Relaxed structures from a DFT study of these cases:
- N on O's site with added H near the interface of amorphous Al2O3 on amorphous InGa3Zn2O8
- N on O's site near the interface of amorphous Al2O3 on amorphous InGa3Zn2O8

They can include metastable forms and reference structures, such as a clean host or a free molecule. Learned potentials proposed many of the starting structures, and made any amorphous part.

A periodic cell (Al52Ga30In10NO157Zn20, charge +3, net moment 2 μB), relaxed in r2SCAN:
270
Lattice="11 0 0 0 11 0 0 0 25.3497" pbc="T T T"
Ga 8.305 3.907 0.238
O 7.802 9.372 0.224
O 0.286 9.892 0.273
In 2.518 3.872 0.409
Zn 7.417 0.308 0.629
O 5.543 7.135 0.612
Zn 3.646 0.663 0.722
Ga 9.552 9.111 0.891
Ga 5.521 5.203 0.995
Ga 3.449 7.295 1.02
O 8.92 5.463 1.092
O 5.834 3.204 1.196
O 3.662 5.423 1.185
In 10.959 6.194 1.234
O 1.513 7.709 1.214
O 9.028 2.792 1.527
Zn 10.965 2.873 1.621
O 0.403 1.002 1.726
O 3.021 2.284 1.699
O 3.292 10.138 1.833
Zn 1.46 9.659 1.874
O 8.963 10.561 2.092
O 6.244 0.398 2.225
O 0.742 4.478 2.299
O 9.817 7.808 2.29
Ga 6.037 2.156 2.654
Zn 8.241 6.413 2.663
O 5.987 5.524 2.839
O 3.948 7.778 2.805
Ga 10.282 0.393 3.063
O 7.223 7.986 3.084
Zn 8.797 3.66 3.178
In 7.281 10.003 3.418
Ga 2.814 2.013 3.475
Ga 5.611 7.29 3.477
Ga 3.874 9.886 3.531
O 0.355 9.842 3.554
O 4.631 2.623 3.898
O 7.31 2.582 3.915
O 0.871 6.739 3.865
Ga 10.638 8.093 3.917
Zn 4.726 4.663 3.976
Ga 1.175 4.834 4.051
O 9.991 1.847 4.198
O 8.812 5.257 4.161
O 2.945 0.393 4.292
Zn 2.723 7.13 4.271
O 5.449 9.638 4.438
O 1.698 2.954 4.563
O 3.016 5.223 4.653
O 8.604 10.695 4.904
O 2.967 8.866 5.047
Zn 1.555 10.25 5.032
Ga 8.286 1.538 5.126
O 5.221 7.097 5.315
Ga 5.397 2.495 5.602
O 10.055 8.13 5.635
Zn 10.834 2.782 5.735
O 5.901 4.277 5.77
O 0.404 4.719 5.79
O 6.574 1.153 5.965
In 7.933 4.851 5.99
Ga 4.609 8.743 6.015
O 8.782 2.859 6.42
In 2.365 4.027 6.501
Zn 10.685 6.398 6.554
Zn 4.907 5.808 6.73
In 9.077 9.614 6.675
O 3.948 2.373 6.806
O 0.95 10.532 6.782
O 4.465 10.412 6.983
Zn 2.369 0.842 7.141
O 7.076 9.226 7.229
Ga 6.252 10.867 7.238
O 1.107 2.419 7.292
O 9.029 5.856 7.358
O 1.202 7.245 7.396
O 3.409 5.216 7.759
Ga 0.899 8.973 7.773
O 9.009 0.347 7.909
O 4.34 7.998 7.865
O 6.218 5.92 8.143
In 8.197 2.241 8.413
Ga 4.564 1.993 8.534
Zn 2.722 6.853 8.531
O 6.228 1.198 8.601
O 10.153 9.082 8.574
Ga 3.967 9.729 8.719
In 6.395 7.881 8.819
O 3.311 0.72 8.958
Ga 0.516 2.637 9.028
O 2.191 9.293 9.03
Zn 8.981 5.259 9.18
O 9.862 3.29 9.379
O 7.459 3.905 9.453
Ga 5.88 4.78 9.55
Ga 9.774 10.894 9.598
O 4.603 3.373 9.735
O 5.573 9.661 9.683
O 0.316 0.946 9.821
O 1.672 3.882 9.751
O 8.012 7.317 10.014
O 10.436 6.331 10.136
Ga 9.712 8.006 10.123
Zn 1.865 10.925 10.15
Zn 6.596 0.164 10.427
O 8.384 1.003 10.387
O 2.46 6.871 10.716
Ga 3.078 3.291 10.765
O 5.581 6.055 10.893
O 10.131 9.617 11.043
In 0.872 5.353 11.194
In 9.2 2.724 11.421
O 2.859 9.891 11.426
O 2.604 1.715 11.59
Ga 3.983 6.192 11.727
Zn 7.531 6.325 11.795
O 5.676 0.678 12.021
Ga 2.287 8.316 12.025
Zn 3.9 0.256 12.062
O 0.129 3.51 12.055
O 8.29 4.503 12.136
O 3.084 4.6 12.091
O 5.756 3.678 12.333
Ga 1.018 1.712 12.63
O 10.219 1.153 12.665
Ga 10.729 10.055 12.778
O 7.844 7.819 12.862
O 3.676 7.507 12.982
O 0.745 8.408 13.069
N 5.21 3.033 13.229
O 0.539 5.792 13.295
O 1.315 10.983 13.439
Ga 6.295 1.195 13.661
O 7.942 2.112 13.716
Zn 3.426 3.64 13.797
Al 8.064 3.978 13.802
Al 0.273 4.15 13.828
O 1.56 2.848 13.983
Ga 7.073 8.672 14.171
O 9.562 10.163 14.177
Al 0.525 7.186 14.395
O 6.642 10.454 14.383
Ga 9.437 1.086 14.528
O 9.677 3.927 14.459
O 7.109 4.991 14.784
Al 3.704 7.516 14.806
O 4.081 5.674 14.973
O 5.666 7.64 15.069
O 3.21 9.323 15.084
Al 1.851 10.537 15.078
O 2.016 6.874 15.273
O 5.58 1.511 15.411
O 10.211 7.603 15.535
Al 5.743 5.695 15.567
O 3.22 3.444 15.748
O 10.662 1.944 15.785
O 0.825 4.33 15.782
Al 9.707 9.437 15.809
O 2.392 0.957 15.923
Al 1.536 2.487 15.857
Al 2.506 5.21 15.883
O 8.006 8.512 16.03
O 0.481 9.897 16.045
Al 6.55 0.143 16.106
O 8.487 0.208 16.132
Al 9.999 3.668 16.245
Al 4.71 2.721 16.421
Al 8.874 6.941 16.564
O 8.304 2.946 16.652
O 5.684 4.163 16.73
O 9.138 5.212 16.725
Al 3.905 9.451 16.724
O 5.58 9.85 16.747
Al 6.24 8.183 16.839
Al 7.432 4.452 17.031
O 6.857 6.411 16.982
O 4.13 7.713 17.057
Al 8.376 1.417 17.428
O 2.594 5.369 17.622
O 2.793 10.235 17.71
O 6.732 1.006 17.785
O 1.609 2.584 17.798
Al 1.026 9.695 17.77
O 4.271 1.88 17.932
O 10.418 3.521 18.125
O 1.427 7.997 18.149
Al 2.656 1.006 18.157
Al 2.9 7.035 18.167
O 10.254 9.222 18.274
Al 1.285 4.37 18.394
O 9.033 6.959 18.479
O 6.729 8.366 18.545
O 0.848 0.291 18.575
Al 0.005 1.897 18.642
O 0.193 5.764 18.631
O 9.427 1.015 18.708
O 7.663 4.816 18.831
Al 9.536 5.029 18.805
Al 7.241 6.669 18.857
Al 10.83 7.508 18.921
Al 5.63 1.627 19.033
Al 9.548 10.381 19.444
O 4.595 9.249 19.688
Al 6.335 9.676 19.749
O 3.502 6.737 19.785
O 2.917 0.772 19.98
O 6.222 2.887 20.15
O 1.954 4.206 20.084
O 6.009 6.323 20.089
O 8.042 10.022 20.191
O 5.895 0.435 20.294
O 0.46 1.958 20.334
Al 1.124 0.21 20.494
Al 6.144 4.62 20.611
O 9.725 4.828 20.581
O 1.929 9.547 20.562
O 0.058 7.476 20.682
Al 4.871 7.704 20.654
Al 3.57 10.256 20.718
Al 2.974 5.449 20.836
O 10.481 10.479 20.878
Al 1.379 3.018 21.291
O 4.407 4.524 21.371
O 6.338 8.658 21.355
Al 6.722 1.65 21.526
Al 0.015 5.816 21.487
Al 1.646 8.093 21.562
O 1.782 6.237 21.872
O 3.585 8.227 21.891
Al 7.726 9.596 21.903
O 8.379 2.356 21.963
O 7.247 4.855 22.039
Al 8.936 4.209 22.073
O 1.149 0.37 22.318
O 0.357 3.992 22.326
O 2.708 2.5 22.368
O 3.991 10.912 22.429
Al 10.713 10.232 22.632
O 7.024 0.09 22.663
Al 4.213 3.351 22.68
O 5.686 2.398 22.805
O 9.802 5.959 22.814
O 9.164 9.075 22.775
Al 2.601 0.829 23.067
O 0.831 8.791 23.066
O 5.072 6.425 23.199
Al 6.626 5.774 23.427
Al 4.23 7.9 23.478
Al 5.428 10.794 23.484
Al 8.825 1.778 23.588
Al 9.311 7.461 23.556
O 10.09 0.568 23.929
O 9.335 3.599 23.943
Al 0.104 4.007 24.044
O 7.617 7.133 23.997
O 5.451 9.115 24.058
O 4.146 3.486 24.439
O 2.225 0.531 24.731
Al 5.774 2.578 24.744
O 2.94 7.987 24.659
O 7.566 1.929 24.838
O 6.679 4.596 24.8
Al 1.112 8.369 24.798
O 5.212 0.824 24.913
O 0.657 2.629 25.035
O 0.97 5.2 24.974
O 10.312 7.695 25.004
Al 6.615 8.191 25.04
Al 0.512 0.753 25.228

A periodic cell (Al52Ga30In10NO157Zn20, charge +3, net moment 2 μB), relaxed in r2SCAN:
270
Lattice="11 0 0 0 11 0 0 0 25.3497" pbc="T T T"
Ga 8.321 3.876 0.221
O 7.791 9.343 0.225
O 0.3 9.863 0.28
In 2.521 3.822 0.356
O 5.515 7.087 0.572
Zn 7.444 0.298 0.658
Zn 3.651 0.629 0.743
Ga 5.599 5.19 0.943
Ga 9.548 9.096 0.883
O 8.903 5.446 1.073
Ga 3.455 7.257 1.06
O 5.842 3.185 1.167
In 10.942 6.18 1.237
O 1.518 7.672 1.234
O 3.687 5.318 1.32
O 9.034 2.761 1.507
Zn 10.975 2.852 1.618
O 0.402 0.981 1.717
O 3.021 2.282 1.707
O 3.3 10.091 1.844
Zn 1.459 9.626 1.892
O 8.945 10.543 2.08
O 6.248 0.405 2.242
O 0.684 4.475 2.312
O 9.794 7.803 2.284
Ga 6.039 2.17 2.654
Zn 8.238 6.402 2.651
O 5.957 5.45 2.828
O 3.961 7.711 2.832
Ga 10.263 0.38 3.051
O 7.181 7.939 3.101
Zn 8.821 3.635 3.159
Zn 4.228 4.64 3.278
In 7.254 9.966 3.432
Ga 2.789 1.989 3.486
Ga 5.606 7.175 3.552
O 0.335 9.834 3.55
Ga 3.879 9.865 3.552
O 4.603 2.706 3.849
O 7.295 2.628 3.918
O 0.821 6.759 3.884
Ga 10.584 8.101 3.93
Ga 1.06 4.854 4.068
O 8.884 5.249 4.118
O 9.969 1.847 4.16
O 2.937 0.376 4.285
Zn 2.681 7.129 4.306
O 1.648 2.931 4.548
O 5.44 9.639 4.476
O 2.929 5.208 4.553
O 8.598 10.689 4.887
O 2.955 8.863 5.041
Zn 1.533 10.237 5.031
Ga 8.269 1.532 5.106
O 5.191 7.087 5.364
Ga 5.446 2.626 5.529
O 10.009 8.14 5.646
Zn 10.85 2.723 5.744
O 0.374 4.712 5.816
O 6.533 1.17 5.874
In 8.068 4.826 5.968
Ga 4.584 8.735 6.047
O 6.1 4.222 6.068
O 8.844 2.816 6.403
In 2.379 4.011 6.44
Zn 10.711 6.431 6.589
O 3.968 2.408 6.736
Zn 5.002 5.724 6.72
In 9.05 9.635 6.694
O 0.963 10.558 6.779
O 4.404 10.449 6.97
Zn 2.428 0.841 7.106
O 7.032 9.287 7.229
Ga 6.193 10.923 7.163
O 1.138 2.413 7.283
O 9.049 5.887 7.375
O 1.222 7.3 7.392
O 3.408 5.229 7.671
Ga 0.9 9.02 7.801
O 9.032 0.373 7.91
O 4.31 8.063 7.889
O 6.16 6.011 8.247
In 8.197 2.269 8.397
O 6.226 1.241 8.545
Ga 4.574 2.075 8.476
Zn 2.763 6.853 8.472
O 10.148 9.101 8.579
Ga 3.949 9.788 8.732
In 6.381 7.958 8.85
O 3.329 0.798 8.956
Ga 0.532 2.661 9.008
O 2.174 9.372 9.059
Zn 8.994 5.277 9.189
O 9.876 3.318 9.353
O 7.48 3.932 9.471
Ga 5.906 4.817 9.602
Ga 9.78 10.929 9.603
O 4.613 3.418 9.725
O 1.683 3.905 9.746
O 5.542 9.72 9.71
O 0.312 0.991 9.841
O 8 7.385 10.044
Ga 9.709 8.037 10.136
Zn 1.885 0.003 10.167
O 10.427 6.357 10.154
Zn 6.588 0.228 10.394
O 8.381 1.044 10.373
O 2.474 6.889 10.718
Ga 3.087 3.302 10.754
O 5.606 6.046 10.988
O 10.133 9.65 11.046
In 0.884 5.375 11.189
In 9.206 2.76 11.4
O 2.844 9.929 11.452
O 2.611 1.732 11.598
Ga 3.981 6.203 11.752
Zn 7.536 6.352 11.81
O 5.697 0.703 12.02
Ga 2.289 8.336 12.019
Zn 3.93 0.266 12.053
O 0.132 3.532 12.051
O 3.081 4.606 12.092
O 8.292 4.52 12.154
O 5.768 3.673 12.365
Ga 1.013 1.728 12.625
O 10.211 1.181 12.664
Ga 10.731 10.069 12.781
O 7.898 7.805 12.915
O 3.668 7.527 12.993
O 0.746 8.423 13.07
N 5.202 3.032 13.252
O 0.544 5.804 13.298
O 1.298 0.006 13.456
Ga 6.299 1.202 13.671
O 7.939 2.121 13.741
Zn 3.412 3.638 13.792
Al 8.062 3.982 13.813
Al 0.266 4.163 13.824
O 1.547 2.857 13.989
Ga 7.079 8.678 14.179
O 9.559 10.178 14.175
Al 0.524 7.199 14.395
O 6.638 10.456 14.389
Ga 9.439 1.099 14.524
O 9.677 3.941 14.471
O 7.118 4.974 14.835
Al 3.697 7.524 14.813
O 4.078 5.682 14.976
O 5.668 7.643 15.073
O 3.203 9.333 15.092
Al 1.843 10.546 15.086
O 2.011 6.881 15.281
O 5.582 1.513 15.424
O 10.21 7.611 15.54
Al 5.736 5.702 15.578
O 3.215 3.446 15.748
O 10.658 1.95 15.793
O 0.822 4.335 15.797
Al 9.699 9.449 15.804
O 2.382 0.96 15.948
Al 1.528 2.494 15.86
Al 2.502 5.215 15.885
O 8.007 8.519 16.043
Al 6.551 0.144 16.113
O 8.491 0.206 16.138
O 0.474 9.902 16.053
Al 9.997 3.672 16.253
Al 4.705 2.727 16.425
Al 8.879 6.948 16.571
O 8.302 2.95 16.668
Al 3.903 9.455 16.728
O 5.668 4.172 16.751
O 9.138 5.216 16.751
Al 6.241 8.189 16.842
O 5.576 9.853 16.751
Al 7.424 4.457 17.021
O 6.855 6.419 16.994
O 4.13 7.716 17.057
Al 8.38 1.415 17.434
O 2.594 5.37 17.624
O 2.793 10.23 17.723
O 6.738 0.992 17.795
O 1.605 2.586 17.804
Al 1.022 9.693 17.774
O 4.272 1.877 17.932
Al 2.651 1.008 18.143
O 10.417 3.521 18.134
Al 2.9 7.036 18.167
O 1.429 7.997 18.158
O 10.258 9.218 18.294
Al 1.283 4.371 18.392
O 9.032 6.959 18.494
O 6.735 8.379 18.547
O 0.847 0.288 18.582
Al 0.006 1.897 18.65
O 0.193 5.765 18.638
O 9.428 1.015 18.718
O 7.642 4.818 18.849
Al 9.533 5.031 18.804
Al 7.24 6.683 18.86
Al 10.835 7.508 18.934
Al 5.629 1.615 19.03
Al 9.552 10.382 19.453
O 4.598 9.24 19.7
O 3.505 6.736 19.784
Al 6.338 9.671 19.759
O 2.915 0.784 19.977
O 6.242 2.864 20.144
O 1.96 4.197 20.08
O 6.015 6.332 20.093
O 8.044 10.029 20.204
O 5.878 0.422 20.3
O 0.46 1.95 20.344
Al 1.129 0.205 20.499
Al 6.191 4.612 20.554
O 9.736 4.818 20.578
O 1.949 9.547 20.58
O 0.073 7.469 20.696
Al 4.87 7.698 20.662
Al 3.583 10.278 20.703
Al 2.991 5.435 20.823
O 10.49 10.467 20.887
Al 1.395 3.007 21.287
O 4.431 4.509 21.336
O 6.344 8.651 21.365
Al 6.726 1.633 21.522
Al 0.029 5.802 21.484
Al 1.67 8.079 21.567
O 1.796 6.213 21.87
O 3.59 8.187 21.91
Al 7.736 9.583 21.909
O 8.39 2.325 21.958
O 7.273 4.834 22.009
Al 8.955 4.172 22.059
O 1.156 0.365 22.328
O 0.363 3.973 22.321
O 2.724 2.496 22.374
O 3.996 10.9 22.426
Al 10.732 10.21 22.636
O 7.026 0.071 22.671
Al 4.235 3.354 22.657
O 5.696 2.386 22.803
O 9.826 5.935 22.825
O 9.177 9.056 22.778
Al 2.613 0.821 23.071
O 0.854 8.775 23.078
O 5.086 6.384 23.195
Al 6.65 5.752 23.389
Al 4.232 7.849 23.491
Al 5.427 10.765 23.485
Al 8.829 1.744 23.583
Al 9.323 7.44 23.553
O 10.098 0.54 23.939
O 9.345 3.568 23.933
Al 0.106 4 24.036
O 7.623 7.115 23.984
O 5.437 9.086 24.065
O 4.168 3.509 24.422
O 2.238 0.522 24.74
Al 5.78 2.545 24.726
O 2.946 7.903 24.682
O 7.568 1.897 24.83
O 6.709 4.577 24.768
Al 1.122 8.335 24.807
O 5.194 0.807 24.904
O 0.669 2.615 25.025
O 0.988 5.18 24.981
O 10.319 7.671 25.006
Al 6.612 8.164 25.029
Al 0.519 0.728 25.227

A periodic cell (Al52Ga30In10NO157Zn20, charge +4, net moment 1 μB), relaxed in r2SCAN:
270
Lattice="11 0 0 0 11 0 0 0 25.3497" pbc="T T T"
Ga 8.264 3.884 0.197
O 7.774 9.368 0.219
In 2.497 3.806 0.337
O 0.281 9.867 0.286
O 5.441 7.052 0.405
Zn 7.419 0.325 0.663
Zn 3.651 0.644 0.751
Ga 5.577 5.196 0.913
Ga 9.524 9.114 0.887
O 8.822 5.466 1.046
Ga 3.402 7.222 1.041
O 5.872 3.223 1.148
In 10.882 6.182 1.237
O 1.484 7.671 1.229
O 3.66 5.3 1.302
O 9.005 2.792 1.498
Zn 10.944 2.862 1.626
O 0.386 0.997 1.716
O 3.018 2.299 1.717
Zn 1.449 9.613 1.894
O 3.259 10.179 1.931
O 8.922 10.564 2.076
O 6.228 0.444 2.25
O 0.604 4.499 2.335
O 9.75 7.811 2.286
Ga 6.034 2.212 2.648
Zn 8.175 6.429 2.633
O 5.935 5.491 2.787
O 3.932 7.704 2.781
Ga 10.247 0.394 3.043
O 7.109 7.99 3.007
Zn 8.794 3.697 3.132
Zn 4.202 4.674 3.262
In 7.232 9.997 3.429
Ga 2.772 2.024 3.498
Ga 5.564 7.208 3.526
O 0.305 9.839 3.541
Ga 3.853 9.986 3.625
O 4.595 2.743 3.839
O 7.285 2.674 3.916
O 0.798 6.79 3.893
Ga 10.543 8.11 3.928
Ga 1.037 4.889 4.073
O 8.856 5.303 4.105
O 9.966 1.859 4.152
Zn 2.662 7.17 4.257
O 2.894 0.455 4.408
O 1.631 2.982 4.538
O 2.916 5.249 4.546
O 5.426 9.693 4.5
O 8.574 10.712 4.887
O 2.942 8.897 5.024
Zn 1.466 10.22 5.034
Ga 8.27 1.565 5.086
O 5.18 7.125 5.34
Ga 5.455 2.678 5.513
O 9.982 8.163 5.648
Zn 10.851 2.74 5.729
O 0.36 4.741 5.828
O 6.534 1.219 5.873
In 8.079 4.855 5.966
Ga 4.564 8.756 6.045
O 6.105 4.271 6.058
O 8.848 2.842 6.39
In 2.371 4.043 6.432
Zn 10.702 6.462 6.591
O 3.98 2.445 6.723
Zn 4.996 5.76 6.693
In 9.039 9.664 6.695
O 0.968 10.57 6.796
Zn 2.487 0.85 6.996
O 4.378 10.486 6.964
Ga 6.172 10.956 7.13
O 7.019 9.329 7.239
O 1.154 2.413 7.252
O 9.041 5.921 7.383
O 1.207 7.326 7.405
O 3.418 5.242 7.67
Ga 0.891 9.046 7.825
O 9.053 0.396 7.912
O 4.3 8.106 7.878
O 6.127 6.075 8.237
In 8.191 2.269 8.373
Zn 2.769 6.876 8.438
O 6.214 1.247 8.544
Ga 4.564 2.091 8.463
O 10.129 9.112 8.595
Ga 3.931 9.825 8.731
O 3.308 0.826 8.944
In 6.378 8.009 8.853
Ga 0.535 2.635 8.967
O 2.168 9.374 9.085
Zn 9.01 5.249 9.17
O 9.881 3.303 9.34
O 7.463 3.951 9.379
Ga 5.896 4.836 9.541
Ga 9.779 10.915 9.606
O 4.615 3.419 9.733
O 1.669 3.888 9.738
O 5.502 9.745 9.749
O 0.301 0.997 9.86
O 7.967 7.437 10.081
Zn 1.888 0.016 10.171
O 10.389 6.347 10.175
Ga 9.689 8.039 10.153
Zn 6.547 0.267 10.384
O 8.368 1.017 10.389
Ga 3.067 3.265 10.728
O 2.474 6.854 10.727
O 5.63 5.976 11.01
O 10.153 9.643 11.062
In 0.864 5.361 11.174
In 9.293 2.692 11.375
O 2.825 9.911 11.47
O 2.644 1.71 11.621
Ga 3.995 6.184 11.734
Zn 7.551 6.312 11.802
O 5.646 0.816 12.043
Ga 2.294 8.304 12.018
Zn 3.926 0.202 12.104
O 0.171 3.514 12.068
O 8.314 4.423 12.095
O 3.122 4.558 12.085
O 5.926 3.4 12.236
O 10.265 1.155 12.685
Ga 1.068 1.707 12.668
Ga 10.774 10.049 12.789
O 3.681 7.493 12.992
O 8.001 7.694 12.971
N 5.364 3.973 13.076
O 0.766 8.401 13.083
O 0.592 5.786 13.303
O 1.339 10.986 13.495
Ga 6.456 1.033 13.633
O 7.989 2.077 13.74
Al 8.129 3.94 13.771
Al 0.299 4.151 13.833
Zn 3.405 3.803 13.854
O 1.586 2.862 14.015
Ga 7.143 8.565 14.21
O 9.605 10.149 14.191
Al 0.546 7.179 14.406
O 6.68 10.352 14.377
Ga 9.504 1.06 14.548
O 9.703 3.953 14.482
O 6.911 4.933 14.455
Al 3.711 7.504 14.807
O 4.072 5.664 15.02
O 5.682 7.597 15.079
O 3.235 9.302 15.115
Al 1.872 10.52 15.127
O 5.606 1.496 15.285
O 2.028 6.878 15.304
Al 5.768 5.654 15.551
O 10.239 7.574 15.562
O 10.687 1.945 15.799
O 3.261 3.431 15.76
O 0.853 4.329 15.834
Al 9.74 9.4 15.812
Al 1.564 2.485 15.886
O 2.406 0.946 15.972
Al 2.507 5.235 15.956
Al 6.562 0.114 16.09
O 8.493 0.184 16.122
O 8.029 8.473 16.053
O 0.501 9.868 16.084
Al 10.012 3.658 16.271
Al 4.747 2.66 16.39
Al 8.904 6.918 16.596
O 8.319 2.921 16.665
O 5.756 4.1 16.671
O 9.089 5.179 16.703
O 5.599 9.828 16.743
Al 3.926 9.421 16.755
Al 6.22 8.137 16.859
O 6.868 6.346 16.968
O 4.192 7.694 17.119
Al 7.446 4.387 17.162
Al 8.385 1.381 17.425
O 6.716 1.022 17.728
O 2.65 5.365 17.69
O 2.811 10.2 17.734
O 1.623 2.582 17.829
Al 1.054 9.654 17.816
O 4.281 1.84 17.908
O 10.401 3.495 18.146
Al 2.664 0.972 18.175
O 1.475 7.953 18.184
Al 2.977 7.032 18.265
O 10.292 9.171 18.319
Al 1.325 4.355 18.426
O 9.05 6.907 18.501
O 6.76 8.338 18.54
O 0.858 0.278 18.578
O 0.205 5.729 18.621
O 9.429 0.976 18.707
Al 0.007 1.876 18.657
O 7.677 4.782 18.904
Al 9.567 5 18.862
Al 7.258 6.66 18.88
Al 10.872 7.47 18.947
Al 5.625 1.571 19.022
Al 9.56 10.344 19.456
O 4.615 9.155 19.76
Al 6.336 9.604 19.781
O 3.523 6.723 19.903
O 2.94 0.699 19.998
O 6.217 2.846 20.124
O 1.951 4.199 20.127
O 6.027 6.295 20.087
O 8.058 9.962 20.19
O 5.952 0.391 20.272
O 0.468 1.934 20.349
Al 1.132 0.185 20.5
O 1.867 9.499 20.519
Al 6.165 4.582 20.571
O 9.758 4.794 20.62
O 0.071 7.41 20.71
Al 3.538 10.13 20.77
Al 2.984 5.415 20.901
Al 4.92 7.618 20.856
O 10.469 10.484 20.9
Al 1.377 2.992 21.312
O 4.426 4.465 21.367
O 6.38 8.641 21.408
Al 6.738 1.613 21.496
Al 0.043 5.774 21.547
Al 1.63 8.074 21.58
O 8.38 2.336 21.945
O 1.809 6.226 21.944
O 3.52 8.374 21.937
Al 7.763 9.592 21.912
O 7.247 4.835 22.007
Al 8.921 4.179 22.083
O 1.169 0.317 22.33
O 2.7 2.461 22.381
O 0.393 3.987 22.356
O 4.014 10.925 22.438
Al 4.221 3.278 22.643
Al 10.72 10.21 22.645
O 7.063 0.084 22.677
O 5.69 2.335 22.791
O 5.105 6.604 22.821
O 9.182 9.058 22.794
O 9.805 5.926 22.853
Al 2.611 0.794 23.082
O 0.82 8.764 23.086
Al 6.581 5.819 23.321
Al 4.2 7.958 23.493
Al 5.446 10.823 23.486
Al 8.809 1.734 23.568
Al 9.295 7.439 23.562
O 10.094 0.551 23.934
O 9.325 3.568 23.926
O 7.58 7.142 23.96
Al 0.078 4.005 24.058
O 5.417 9.148 24.09
O 4.155 3.512 24.399
Al 5.776 2.571 24.713
O 6.634 4.612 24.691
O 2.914 7.891 24.674
O 2.231 0.52 24.755
O 7.557 1.927 24.822
Al 1.083 8.329 24.81
O 5.199 0.836 24.928
O 0.659 2.619 25.031
O 0.956 5.185 25.004
O 10.283 7.675 25.018
Al 6.595 8.198 25.019
Al 0.509 0.731 25.234
